Computed values

formula, symmetry, theory, result
PdPt14Sb, Cmmm, DFT (r2SCAN), Sb 5p PDOS per atom integrated over occupied states 3.1; DOS-weighted average of E − EF over occupied Sb 5p states -5.56 eV
Hf3NbRu4, Pmmm, DFT (r2SCAN), mean Bader effective charge QB of Hf 1.57 e; mean Bader effective charge QB of Nb 1.12 e; mean Bader effective charge QB of Ru -1.46 e
O6PrScTe, "P-31c, No. 163", DFT (r2SCAN), mn* parallel to the (001) plane 0.91 mₑ; electron effective mass along c 1.1 mₑ
InMgNbRu, "F-43m, No. 216", DFT (r2SCAN), energy spacing of the two uppermost valence bands 0.00 eV
V9Sb7O32, P-1, r2SCAN+U, E_f -2.1 eV atom⁻¹
C16H20Cl2CuN4O10, "P-1, No. 2", r2SCAN+rVV10, modulus of rigidity 9.0 GPa; elastic modulus 23.1 GPa; Poisson's ratio (μ) 0.28; density 1.90 g/cm³; incompressibility K 16.8 GPa; AU 1.0
Ca2InPt4Zn3, "P-4m2, No. 115", DFT (r2SCAN), imaginary dielectric function ε2 (interband only) at 3 eV 8.6; imaginary dielectric function ε2 (interband only) at 5 eV 4.7
Ga3GdRu, "Pm-3m, No. 221", DFT (r2SCAN), Ga 4s PDOS per atom integrated over occupied states 1.0; DOS-weighted average of E − EF over occupied Ga 4s states -6.53 eV; Ga 4p PDOS per atom integrated over occupied states 2.0; DOS-weighted average of E − EF over occupied Ga 4p states -3.13 eV
Ga2S4Sb, "P4/nnc, No. 126", DFT (r2SCAN), electron band mass 2.90 mₑ
YAl2, P63/mmc, DFT (r2SCAN), reflectance trough wavelength 400 nm; reflectance at the local minimum of the reflection spectrum 52 %
AuIrTi6, "Pm-3, No. 200", DFT (r2SCAN), electric field gradient Vzz at Ti 4.77 ×10²¹ V/m²; EFG asymmetry parameter η at the Ti site 0.56; modulus of the titanium nuclear quadrupole coupling e²Qq/h 28.5 MHz; highest Ti NQR frequency 5.91 MHz
C10H11NO2, "P-1, No. 2", r2SCAN+rVV10 shifted to the HSE06 gap, absorption threshold for vertical transitions at α = 1 μm⁻¹ 3.46 eV; calculated absorption onset energy minus bandgap 0.00 eV; absorption threshold for vertical transitions at α = 10 μm⁻¹ 3.55 eV; α at 589 nm (direct transitions only) 0.00 per μm; η_max of an ideal 0.5 μm thick solar cell (direct transitions only) 1.4 %